Task: estimate the RPBE+D4 result for manganese substituting for aluminum at the coincidence interface of Al3Sc(111) with two graphene layers (one solute atom per 0.87 nm², matched at 3:16 surface cells, rotated by 30°, graphene strained by 1.8% and 1.8%) (remark: not checked against measurements; an idealized interface, with no sites tried inside the graphene).
Answer: E_seg,min (from a substitutional site in bulk Al3Sc, negative if bound) 0.28 eV